Crystal, Case, Method, Remark, Solution energy (against a free Li atom) [eV]
one additional Li atom in an amorphous SiOₓ network with x = 1.5, "charge state q = +1, electron chemical potential at midgap, average over the cells' most stable sites", HSE06 on r2SCAN geometries, not checked against measurements; the glass is a bond-switching model, -2.57